| crystal | space group | system | method | remark | electron effective mass [m_e] | lab value |
|---|---|---|---|---|---|---|
| gamma-P3N5 | Imm2 | - | LDA | - | 0.86 | - |
| LiTaO3 | R-3c | +4.5% biaxial strain in the (0001) plane, other dimensions held | r2SCAN | doubtful | 0.60 | - |
| hexagonal BP | P-6m2 | -2% biaxial strain in the (0001) plane | rev-vdW-DF2 | - | 0.31 | unstrained BP (zincblende, F-43m): electron mass 0.67 m_e (300 K) |
| hexagonal WSSe | P-6m2 | -3% biaxial strain in the (0001) plane | SCAN | - | 0.39 | - |
| monoclinic indium copper oxide InCu7O4 | P2/m | +3% biaxial strain in the (100) plane, other dimensions held | PBE | - | 0.23 | - |
| ScGaAl2N4 | P-42m | - | PBE | - | 0.31 | - |
| trigonal ordered Cd0.5Mg0.5S | P3m1 | - | PBEsol | - | 0.19 | - |
| Ga2PAs | Cm | -1% biaxial strain in the (100) plane | GLLB-SC | - | 0.18 | - |
| Cd3Mg3S5Se | P3m1 | - | r2SCAN | - | 0.22 | - |
| PAsO4 | Pnma | -1% biaxial strain in the (100) plane | GLLB-SC | - | 1.27 | - |
| trigonal TiSiC2 | P3m1 | on the lattice of ZrSiC2 | GLLB-SC | - | 0.88 | - |
| tetragonal Sr2MgGe2O7 | P-421m | +1% uniaxial strain along [001], other dimensions held | rSCAN | - | 0.42 | - |
| trigonal bismuth chloride BiCl3 | P-31m | - | PBE+D3(BJ) | - | 0.74 | - |
| rhombohedral double perovskite Ba2BiTaO6 | - | +2% uniaxial strain along [0001], other dimensions held | optB88-vdW | - | 0.47 | - |
| tetragonal hafnium zirconium oxide HfZr2O6 | I4/mmm | - | PBEsol | - | 0.81 | - |
| monoclinic barium lanthanum tantalum oxide Ba2LaTaO6 | C2/m | - | PBE | doubtful | 0.78 | - |
| TiO2-II | Pbcn | -3% uniaxial strain along [010] | GFN1-xTB (tight binding) | doubtful | 3.12 | unstrained TiO2 (anatase, I41/amd): electron mass 1 m_e (single crystal) |
| 10H-SiC | P3m1 | -1% uniaxial strain along [1-100] | r2SCAN | - | 0.47 | unstrained SiC (alpha, wurtzite, P63mc): electron mass 0.6 m_e (300 K) |
| GeSb2Te4 | - | 2D form | LDA | doubtful | 0.09 | - |
| rhombohedral SrHfO2F2 | R3m | - | PBE | - | 1.78 | - |
| hexagonal ZnTiO3 | - | - | LDA | doubtful | 3.55 | - |
| orthorhombic magnesium cadmium zinc oxide MgCdZn2O4 | Amm2 | +2.4% biaxial strain in the (001) plane, other dimensions held | PBEsol+D3 | - | 0.17 | - |
| monoclinic TiSi2O6 | C2 | -1.2% uniaxial strain along [010] | PBE | doubtful | 5.77 | - |
| Tl2Te5 | I4/m | - | LAK | doubtful | 0.19 | - |